{"formula": "wurtzite-structure AlN with an overall cation-site B fraction of 25% and the dopants filling adjacent cation layers along c in turn", "case": "unstressed, Al36B12N48 simulation cell, collective (uniform) polarization switching through a layered hexagonal intermediate structure", "xc": "DFT (r2SCAN)", "Psp (half the switching charge along c) [μC/cm²]": 147.4}
{"formula": "gallium-doped wurtzite AlN (16.7% of cation sites)", "case": "0 GPa, one Al40Ga8N48 quasirandom supercell, spatially uniform +P to −P switching through P6_3/mmc", "xc": "r2SCAN+rVV10", "Psp (half the switching charge along c) [μC/cm²]": 135.5, "anion switching displacement relative to the cations (mean) [Å]": 1.199, "average effective charge carried by an anion during switching [e]": -2.97}
{"formula": "gadolinium-doped wurtzite AlN (8.33% of cation sites)", "case": "Al44Gd4N48 SQS (one configuration), (0001) film strained biaxially by 0%, homogeneous +P to -P or reverse switching through the layered hexagonal structure", "xc": "DFT (LDA)", "Psp (half the switching charge along c) [μC/cm²]": 128.2}
{"formula": "wurtzite AlN with Sc on 8.33% of the cation sites", "case": "(0001) film at -2% biaxial strain, one quasi-random Al44Sc4N48 cell, uniform polarization reversal through the layered hexagonal structure", "xc": "DFT-PBEsol", "Psp (half the switching charge along c) [μC/cm²]": 138.8}